DFT results

The band of the torsion of OH bonded to Si (one mode per cell) at the reacting site before the step O-Ru(C5H5)(CO)2* + H2O → O-Ru(OH)(CO)2* + CpH (earlier: RuCpEt(CO)2 binds at O-H and loses Et as C2H6) on hydroxylated (101) face of α-cristobalite SiO2 with 4.9 OH nm⁻² present as single silanols (in-plane cell area of 1.6 nm²) was studied in GGA-PBEsol (remark: such values missed their lab check in r2SCAN+rVV10; less sure, as it couples to atoms that were held), where its vibrational frequency in the harmonic approximation equals 611 cm⁻¹.